Computed values

[r²SCAN] tetragonal Y2FePt3Si4 in No. 115: volume = 16.8 Å³ per atom
[r²SCAN] monoclinic ScPtGaSi in No. 12: volume = 16.2 Å³ per atom
[r²SCAN] orthorhombic Y2Ni3 in No. 64: states at the Fermi level per eV per atom of its element (Y 4d) = 0.62, states at the Fermi level per eV per atom of its element (Ni 3d) = 0.44
[r²SCAN] hexagonal Ti5As3N in No. 193: reflectance (450 nm) = 50 %, reflectance (550 nm) = 48 %, reflectance (633 nm) = 53 %, reflectance (650 nm) = 55 %